hybrid DFT (HSE06) predicts that a neutral Pd-on-Bi antisite defect (4-fold site) in Bi3GePd4Sr2 [P-4m2] (30-atom host supercell) has a density of states within about 0.4 eV of the Fermi level of 0.415 states/eV per atom.
DFT (r2SCAN) gives Nb7O9Sr [P4/mmm] a lattice constant a of 4.189 Å and a lattice constant c of 12.31 Å.
r²SCAN+SOC predicts that S at the Te position (site 4 of 4) in Pd3PtTe8 [P-3m1] (dopant: S, 12.5%) has a density of states within about 0.4 eV of the Fermi level of 0.443 states/eV per atom.
HSE12s predicts that a (11-20) slab of Ge4NiPd2 [R-3m] (film thickness 3.9 Å) (remark: doubtful: it includes the strain energy of another functional's geometry) has a surface energy of 0.97 J/m².
MACE-MPA-0 (machine-learned potential) gives Cu4Ni7PdSn4 [Pmmm] an energy of formation of -0.13 eV per atom.
DFT (r2SCAN) gives Ta substituting for W in W2OF8 [C2/m] (1 in 6) (remark: doubtful: it includes the strain energy of another functional's geometry) a substitution energy of -3.68 eV.
hybrid DFT (HSE06) predicts that a (0 1 0) slab of In2MnNiO6 [P21/c] (film thickness 10.6 Å) has an electron affinity of 4.53 eV.
BEEF-vdW gives a neutral H interstitial in Sc6RuP2 [P31m] (27-atom cell) a density of states within about 0.4 eV of the Fermi level of 0.943 states/eV per atom.